DFT results

compound  system  method  remark  result
TiO$_{2}$:La (rutile, 2 La_Ti + 1 V_O in 16 f.u.)  lowest in energy of the configurations sampled, zero-stress P1 structure, undistorted rutile axes a ≤ b, monodomain at 0 K with strain held fixed  r²SCAN+rVV10 with PBEsol's Born charges and ε∞  this method missed its lab check; the rutile cell is partly reconstructed; the rutile cell can't hold a distortion that may lower it; undoped rutile TiO2 comes out much too soft  mean static permittivity 62.9; static permittivity along a 52.5; static permittivity along b 62.7; static permittivity along c 73.4
tetragonal (P42/nmc) ZrO2 with Lu on 12.5% of the cation sites and compensating vacancies on 3.12% of the O sites  stress-free, one quasi-random Zr28Lu4O62 cell  LDA  the same calculation in r2SCAN+rVV10 missed its lab check  mean static permittivity (at fixed strain) 32.6; lowest principal static permittivity (at fixed strain) 26.2; middle principal static permittivity (at fixed strain) 34.7; highest principal static permittivity (at fixed strain) 36.9
vacancy-compensated Fe-doped Pca2₁ HfO$_{2}$, Fe on 12.5% of cation sites and vacancies on 3.12% of O sites  no applied stress, one SQS realization with cell contents Hf$_{28}$Fe$_{4}$O$_{62}$  GGA-PBEsol  the gap is narrow, which makes responses unsure  mean static permittivity (at fixed strain) 25.1; static permittivity along the long axis a (at fixed strain) 21.4; static permittivity along b (at fixed strain) 25.3; static permittivity along the polar axis c (at fixed strain) 28.4
tetragonal P42/nmc HfO$_{2}$ with Sc substituting 6.25% of the cation sites and charge-compensating vacancies on 1.56% of the O sites  -3% biaxial strain relative to the polar phase's (111) plane, lowest-energy orientation for this phase, one Hf$_{30}$Sc$_{2}$O$_{63}$ SQS cell  LDA  the same calculation in r2SCAN+rVV10 missed its lab check; the tetragonal cell is distorted, and is tetragonal only on average  mean static permittivity (at fixed strain) 20.7; static permittivity normal to the film (at fixed strain, with its fourfold axis at about 55° to the film's normal) 18.7; lowest principal static permittivity (at fixed strain) 16.4; middle principal static permittivity (at fixed strain) 21.4; highest principal static permittivity (at fixed strain) 24.3
titanium-doped ZrO$_{2}$ in the polar Pca2_1 phase, Ti on 6.25% of cation sites  no applied stress, one SQS realization with cell contents Zr$_{30}$Ti$_{2}$O$_{64}$  HSE  -  mean static permittivity (at fixed strain) 27.0; static permittivity along the long axis a (at fixed strain) 22.1; static permittivity along b (at fixed strain) 28.9; static permittivity along the polar axis c (at fixed strain) 29.9
cerium-doped HfO$_{2}$ in the polar Pca2_1 phase, Ce on 6.25% of cation sites  film orientation (001), +2% biaxial strain, Hf$_{30}$Ce$_{2}$O$_{64}$ simulation cell, one quasi-random structure  GGA-PBEsol  not checked against measurements  mean static permittivity (at fixed strain) 26.2; static permittivity normal to the film (at fixed strain) 26.0; mean optical permittivity 5.32; static permittivity along the long axis a (at fixed strain) 22.5; static permittivity along b (at fixed strain) 30.1; static permittivity along the polar axis c (at fixed strain) 26.0
tetragonal P42/nmc Hf$_{0.5}$Zr$_{0.5}$O$_{2}$ with Sr substituting 3.12% of the cation sites and charge-compensating vacancies on 1.56% of the O sites  -2% biaxial strain relative to the polar phase's (111) plane, lowest-energy orientation for this phase, one Zr$_{16}$Hf$_{15}$SrO$_{63}$ SQS cell  r²SCAN+rVV10  this method missed its lab check; the tetragonal cell is distorted, and is tetragonal only on average  mean static permittivity (at fixed strain) 28.3; static permittivity normal to the film (at fixed strain, with its fourfold axis at about 55° to the film's normal) 29.5; lowest principal static permittivity (at fixed strain) 23.3; middle principal static permittivity (at fixed strain) 29.5; highest principal static permittivity (at fixed strain) 32.2
Hf$_{0.5}$Zr$_{0.5}$O$_{2}$ with the monoclinic P21/c structure, Ba acceptors on 6.25% of the cation sublattice, O-site vacancies (3.12%) providing charge compensation  +2% biaxial strain relative to the polar phase's (001) plane, lowest-energy orientation for this phase, one Hf$_{15}$Zr$_{15}$Ba$_{2}$O$_{62}$ SQS cell  r²SCAN+rVV10  not checked against measurements  mean static permittivity (at fixed strain) 18.7; static permittivity normal to the film (at fixed strain, with its long axis in the film's plane and its twofold axis in the film's plane) 20.6; mean optical permittivity 4.66; lowest principal static permittivity (at fixed strain) 16.0; middle principal static permittivity (at fixed strain) 19.2; highest principal static permittivity (at fixed strain) 20.8